DFT results

When the recoil ejection of O from the surface of α-cristobalite SiO2(101) with 4.9 Si-CH3 per nm² (kick along the outward normal to the O atom, which has 2 O-Si bonds to the surface and lies 2.45 Å below the highest atom, 1.63 nm² cell at 0 K, one trajectory after a recoil of 11.92 eV) is calculated with r2SCAN molecular dynamics, the kinetic energy of the O along the normal (at 4.61 fs) is 10.04 eV, the kinetic energy of the O along the normal (at 9.96 fs) is 6.24 eV, the kinetic energy of the O along the normal (at 15.84 fs) is 3.27 eV, the kinetic energy of the O along the normal (at 26.27 fs) is 1.54 eV, the kinetic energy of the O along the normal (at 39.77 fs) is 0.88 eV and the kinetic energy of the O along the normal (at 56.27 fs) is 0.53 eV.